We ran RPBE on a sheet of Zn2In2O5 (on the lattice of Cd2In2O5) and found that its ionization energy is 7.45 eV.

We ran r²SCAN on a 2D slab of SnSSe (remark: doubtful) and found that its ionization energy is 6.26 eV.